GGA-PBEsol gives NbAu5 (Cmmm) (-2.4% uniaxial strain along [001], other dimensions held) a DOS near E_F (about ±0.2 eV) of 0.835 states/eV per atom, an energy difference ΔE with respect to the unstrained lattice of 6.911 meV per atom and a longitudinal stress in uniaxial tension (+) or compression (−) of -5.642 GPa. r2SCAN meta-GGA gives LaScPd2Ga2 (P-3m1) a DOS near E_F (about ±0.2 eV) of 0.677 states/eV per atom, a Drude plasma energy ħω_p averaged over directions of 3.975 eV, an ω_p (basal plane) of 4.018 eV, a Drude ħω_p (c-axis component) of 3.889 eV, a (ρλ)_avg over directions of 14.68 10⁻¹⁶ Ω m² and a resistivity–mean free path product in the basal plane of 15.95 10⁻¹⁶ Ω m². rMS-RPBEl predicts that HfZr2CN2 (I4mm) has a DOS near E_F (about ±0.2 eV) of 0.252 states/eV per atom. DFT-LDA predicts that ordered NiGa0.5Al0.5 (Fm-3m) has a DOS near E_F (about ±0.2 eV) of 0.402 states/eV per atom and an avg. Fermi velocity v_F of 7.466 10⁵ m/s. r2SCAN meta-GGA predicts that LaAg2Zn (R-3m) has a DOS near E_F (about ±0.2 eV) of 0.683 states/eV per atom, an avg. Fermi velocity v_F of 4.838 10⁵ m/s, a Drude plasma energy ħω_p averaged over directions of 5.093 eV, an ω_p (basal plane) of 5.814 eV, a Drude ħω_p (c-axis component) of 3.193 eV and a (ρλ)_avg over directions of 11.62 10⁻¹⁶ Ω m². SG4 gives WPtNi2 (I-4m2) a DOS near E_F (about ±0.2 eV) of 0.657 states/eV per atom, an avg. Fermi velocity v_F of 3.098 10⁵ m/s, a Drude plasma energy ħω_p averaged over directions of 3.877 eV, an ω_p (basal plane) of 4.462 eV, a Drude ħω_p (c-axis component) of 2.300 eV and a (ρλ)_avg over directions of 11.88 10⁻¹⁶ Ω m². HSE06 hybrid DFT predicts that CuIr3 (Cmmm) has a DOS near E_F (about ±0.2 eV) of 1.056 states/eV per atom, an avg. Fermi velocity v_F of 4.233 10⁵ m/s, a shear modulus (VRH average) of 142.4 GPa, a Young's modulus (Voigt–Reuss–Hill average) of 371.7 GPa, a Poisson's ratio (Voigt–Reuss–Hill average) of 0.305 and a polycrystalline longitudinal elastic wave velocity v_l of 5.105 km s⁻¹. mBEEF gives Sr2AgGa (Amm2) a DOS near E_F (about ±0.2 eV) of 0.799 states/eV per atom and an avg. Fermi velocity v_F of 4.240 10⁵ m/s. HSE06 hybrid DFT gives Ni4AuSn3 (P4/mmm) (on the lattice of Ni4AuGa3) a DOS near E_F (about ±0.2 eV) of 0.251 states/eV per atom. HSE06 hybrid DFT predicts that CMn2 (P-3m1) has a DOS near E_F (about ±0.2 eV) of 0.342 states/eV per atom, a spin polarization near the Fermi level of -39.81 % and a maximum atom-resolved spin moment of 3.148 μB. GGA-PBEsol gives Ti2CoIr2CuGa2 (P-4m2) a DOS near E_F (about ±0.2 eV) of 0.581 states/eV per atom, a spin polarization near the Fermi level of 32.07 %, a shear modulus (VRH average) of 59.08 GPa, a Young's modulus (Voigt–Reuss–Hill average) of 162.0 GPa, an elastic modulus C11 of 322.5 GPa and an elastic modulus C12 of 111.5 GPa. r2SCAN meta-GGA gives ReFePd (P3m1) (cell parameters taken from ReFeNi) a DOS near E_F (about ±0.2 eV) of 0.875 states/eV per atom and an avg. Fermi velocity v_F of 4.126 10⁵ m/s. GGA-PBEsol gives AgSc2Au (Fm-3m) (cell parameters taken from MgSc2Au) a DOS near E_F (about ±0.2 eV) of 0.818 states/eV per atom, an avg. Fermi velocity v_F of 4.048 10⁵ m/s, a Drude plasma energy ħω_p averaged over directions of 4.420 eV and a (ρλ)_avg over directions of 12.06 10⁻¹⁶ Ω m². rSCAN gives AlB2-type HfB2 (under uniaxial strain of +2% in the [1-100] direction) a DOS near E_F (about ±0.2 eV) of 0.094 states/eV per atom, an energy difference ΔE with respect to the unstrained lattice of 6.943 meV per atom and a longitudinal stress in uniaxial tension (+) or compression (−) of 11.08 GPa. WC predicts that Nb3MoAl2C2 (P3m1) has a DOS near E_F (about ±0.2 eV) of 0.386 states/eV per atom. SOGGA11 gives Ta2NbSb (P42/mmc) a DOS near E_F (about ±0.2 eV) of 0.526 states/eV per atom. optB88-vdW gives SrRh2SiAs (I4mm) a DOS near E_F (about ±0.2 eV) of 0.625 states/eV per atom. SCAN+rVV10 predicts that Mg2NbRh4In (P4/mmm) (remark: doubtful: the average over energy may be far from the value at the Fermi level itself, and can even change the other way) has a DOS near E_F (about ±0.2 eV) of 0.249 states/eV per atom. MS2 predicts that MgTiGa2 (P4/mmm) has a DOS near E_F (about ±0.2 eV) of 0.360 states/eV per atom and an avg. Fermi velocity v_F of 5.540 10⁵ m/s. HSE06 hybrid DFT predicts that Ca2GaAl (Cmcm) has a DOS near E_F (about ±0.2 eV) of 0.431 states/eV per atom. r2SCAN meta-GGA gives LaAl2Si2 (P-3m1) (under biaxial strain of +1% in the (0001) plane) a DOS near E_F (about ±0.2 eV) of 0.362 states/eV per atom, an energy difference ΔE with respect to the unstrained lattice of 1.659 meV per atom and a half-trace of the in-plane stress tensor (compression negative) of 1.207 GPa. HISS predicts that Pd3Cd (Pm-3m) has a DOS near E_F (about ±0.2 eV) of 0.598 states/eV per atom. rSCAN gives YCuNiP2 (I-4m2) (cell parameters taken from CaCuNiP2) a DOS near E_F (about ±0.2 eV) of 0.420 states/eV per atom. mBEEF gives Ta2CuAl5 (P4/mmm) (cell parameters taken from Mo2CuAl5) a DOS near E_F (about ±0.2 eV) of 0.540 states/eV per atom.